compound, symmetry, case, method, "mean lattice thermal conductivity at 300 K by the Boltzmann equation in r2SCAN+U, with one element's mass changed [W/(m K)]", "lattice thermal conductivity in its best direction at 300 K by the Boltzmann equation in r2SCAN+U, with one element's mass changed [W/(m K)]", "lattice thermal conductivity in its worst direction at 300 K by the Boltzmann equation in r2SCAN+U, with one element's mass changed [W/(m K)]", "ratio of the best direction's lattice thermal conductivity to the worst's at 300 K by the Boltzmann equation in r2SCAN+U, with one element's mass changed", "mean lattice thermal conductivity with one isotope of each element at 300 K by the Boltzmann equation in r2SCAN+U, with one element's mass changed [W/(m K)]", "mean width of the phonons, as a share of their frequency, at 300 K by the Boltzmann equation in r2SCAN+U, with one element's mass changed [%]"
KPb2MgZnV3O12, I41/a, "temperature: 300, mass of: Zn, mass: 24.3", "Boltzmann equation in r2SCAN+U, with Zn's mass set to 24.3", 0.97, 0.99, 0.92, 1.08, 0.97, 5.36